DFT results

| formula | space group | theory | average volume per atom [Å^3/atom] |
|---|---|---|---|
| LaHf2Zn3In6 | C2/m | PBEsol | 20.8 |